Computed values

Task: estimate the LDA result for a neutral indium vacancy defect (site 1 of 5) in AlAsIn5N5 (P1, no. 1) (24-atom cell, from the pure elements) (remark: doubtful: it includes the strain energy of another functional's geometry).
Answer: formation enthalpy 1.95 eV

Q: What does HSE06 give for a neutral cadmium vacancy defect (site 2 of 2) in Cd3Mg3Se8Zn2 (P-4, no. 81) (32-atom cell, from the pure elements) (remark: doubtful: it includes the strain energy of another functional's geometry)?
A: The formation enthalpy is 4.23 eV.

Task: estimate the r2SCAN result for neutral antisite selenium on the arsenic sublattice (site 3 of 3) in As5Sc6Se (C2/m, no. 12) (36-atom cell, from the pure elements).
Answer: formation enthalpy -0.65 eV

Task: estimate the PET-OMat-S+D3(BJ) (machine-learned potential) result for a neutral Se-on-Ga antisite in In3GaTeSe3 (Pmn21) (32-atom cell, from the pure elements).
Answer: formation enthalpy 1.82 eV

Task: estimate the HSE06 result for a neutral Mn vacancy in MnFe2Al (F-43m) (32-atom cell, from the pure elements) (remark: doubtful: it includes the strain energy of another functional's geometry).
Answer: formation enthalpy -0.81 eV

Q: What does HSE06 give for a neutral copper vacancy defect (site 2 of 4) in Cu9GeZn2 (P4/mmm, no. 123) (48-atom cell, from the pure elements) (remark: doubtful: it includes the strain energy of another functional's geometry)?
A: The formation enthalpy is 0.84 eV.

Q: What does MACE-MPA-0 (machine-learned potential) give for a neutral aluminum vacancy defect in Al2OTi6 (Fm-3m, no. 225) (36-atom cell, from the pure elements)?
A: The formation enthalpy is 3.24 eV.

Task: estimate the MACE-MPA-0 (machine-learned potential) result for neutral antisite silicon on the platinum sublattice (site 1 of 2) in HfPt4ScSi2 (Amm2, no. 38) (32-atom cell, from the pure elements).
Answer: formation enthalpy 1.59 eV